When an Ag_Mg center in AgMg2GaS4 (I-42m, tetragonal) is calculated with r2SCAN with HSE06 band edges, the no-phonon line energy for electron trapping by the defect in charge state 0 is 2.13 eV, the relaxation energy for electron capture in charge state 0 is 0.19 eV, the PL peak position for radiative electron capture by the 0 charge state is 1.94 eV and the emission FWHM at 300 K for electron capture in charge state 0 is 0.23 eV.